DFT results

zinc oxide ZnO, neutral O monovacancy, Zn-rich limit, 36-atom supercell / MACE-MPA-0 (machine-learned potential) / formation enthalpy 1.15 eV
vanadium hafnium sulfide VHfS4 in P2/m, no. 10, two-dimensional (2D) nanosheet, thickness 1 layer / GGA-PBE / magnetic moment per atom 0.17 μB/atom
Zr, thin (10-11)-oriented layer, about 10 Å thick, with yttrium in place of the outermost zirconium / r²SCAN / E_vac − E_F 3.42 eV
In4AlGaSe6, sheet / GGA-PBE (remark: doubtful) / CBM depth below vacuum 4.14 eV
GaAl4As3Sb2 in R3m / GGA-PBE / lowest zone-center optical phonon frequency (negative if imaginary) 37.38 1/cm
aluminum nitride AlN, (10-10)-oriented surface, 13.6 Å slab / PBE+rVV10L (remark: doubtful: it includes the strain energy of another functional's geometry) / specific surface energy 2.35 J m-2
tetragonal BaTiO3, neutral Ti monovacancy, 40-atom supercell, referenced to the pure elements / LDA (remark: doubtful: it includes the strain energy of another functional's geometry) / formation enthalpy 15.21 eV
willemite-II Si3N4 in I-43d, neutral Li interstitial, 28-atom cell, N-rich / MACE-MPA-0 (machine-learned potential) / formation enthalpy 1.97 eV
Ta2AsP (010) in Imm2, no. 44, 5.1 Å slab / GGA-PBEsol / E_vac − E_F 4.59 eV
GaAl4As4Sb in R3m, no. 160, neutral Ga on the Al site (site 3 of 4), 40-atom supercell, referenced to the pure elements / GGA-PBE (remark: doubtful: it includes the strain energy of another functional's geometry) / formation enthalpy 0.30 eV
Ge3Si in R3m, (11-20) surface, 7.9 Å film, hydrogen-capped / HSE06@PBE / computed direct band gap 1.785 eV
GeSi2N4 in P21/m, neutral N vacancy (site 3 of 4), 28-atom cell / GGA-PBE / computed largest E_g near the Fermi energy 1.166 eV / computed occupied-unoccupied gap 0.000 eV